DFT results

At the r2SCAN+rVV10 level, a wurtzite-type AlN(0001) capacitor with N-terminated TiN(111) electrodes at zero bias (8 cation planes thick, rock-salt TiN strained to fit the film, abrupt single-domain model, at the interface that the polarization points toward) (remark: not checked against measurements; an electrode reconstructed) shows an areal density of contacts from the film's Al to the electrode's N of 12.0 per nm², a shortest length of contacts from the film's Al to the electrode's N of 1.89 Å, a mean length of contacts from the film's Al to the electrode's N of 1.89 Å, an areal density of contacts from the film's Al to the electrode's Ti of 24.0 per nm², a shortest length of contacts from the film's Al to the electrode's Ti of 3.35 Å and a mean length of contacts from the film's Al to the electrode's Ti of 3.36 Å.

According to r2SCAN+rVV10, a wurtzite-type Al$_{0.75}$Y$_{0.25}$N(0001) capacitor with N-terminated TaN(111) electrodes at zero bias (monodomain film with 8 cation planes and abrupt contacts, minority cation ordered in zigzag chains, mismatch taken up by straining the rocksalt TaN, contact at the head end of P) (remark: not checked against measurements; the electrode is strained by up to 7.8%; an electrode reconstructed) has an areal density of contacts from the film's Al to the electrode's N of 8.1 per nm², a shortest length of contacts from the film's Al to the electrode's N of 1.90 Å, a mean length of contacts from the film's Al to the electrode's N of 1.92 Å, an areal density of contacts from the film's Y to the electrode's N of 2.7 per nm², a shortest length of contacts from the film's Y to the electrode's N of 2.24 Å and a mean length of contacts from the film's Y to the electrode's N of 2.24 Å.